According to MS-B86bl, monoclinic Al₂W₁₂MoNb [C2/m] (remark: doubtful: it includes the strain energy of another functional's geometry) has an E_mix (ref. MoW₆Al and NbW₆Al, both R3̄m) of -0.301 meV atom⁻¹.